Calculated properties

Task: estimate the PBEsol result for orthorhombic Zr3SnSi in Cmmm, No. 65.
Answer: calculated E_gap 0.00 eV

Q: What does HISS give for a (100) film of Fe4Pd4Ni5 (about 9 Å thick (on the ordered crystal's own axes), with Pt for the outermost Fe)?
A: The calculated E_gap is 0.00 eV.

Task: estimate the HSEsol result for monoclinic Au3O4(010) surface in P21/c, No. 14 (13.6 Å thick film).
Answer: calculated E_gap 0.00 eV

Task: estimate the HSE06 result for the (010) surface of CdTe in Pbca (13.8 Å film).
Answer: calculated E_gap 2.18 eV
Experiment gives bulk CdTe (F-43m) a band gap of 1.5 eV (bulk).